Formula	Case	Functional	Remark	Result
α-cristobalite SiO2(101) with single silanols (one OH per surface Si) at 4.9 per nm²	reaction O-GeH3* + O3 → O-GeH2(OOOH)* (oxidant's insertion; following O-H* + Ge2H6 → O-GeH3* + GeH4; the grafted Ge is bonded to one O of the surface; GeH3 = germyl), 1.63 nm² cell	HSE06-D3(BJ)//r2SCAN+rVV10	not checked against measurements; one determinant describes ozone poorly	activation barrier (from the adsorbed state) 0.33 eV; transition-state energy (relative to the separated reactants) 0.08 eV; reverse barrier 3.16 eV; overall barrier (largest rise from any state to a later one) 0.33 eV
β-Si3N4(0001) surface with 6.0 NH2/nm² and 6.0 NH/nm²	reaction N-H* + B(NMe2)3 → N-B(NMe2)2* + HNMe2 (first ligand exchange), 1.50 nm² cell	HSE06-D3(BJ)//r2SCAN+rVV10 with a ωB97M-V cluster correction	r2SCAN+rVV10 missed its lab check on barriers	activation barrier (from the adsorbed state) 2.18 eV; transition-state energy (relative to the separated reactants) 1.39 eV; reverse barrier (from the adsorbed products) 1.84 eV; overall barrier (largest rise from any state to a later one, desorption included) 2.18 eV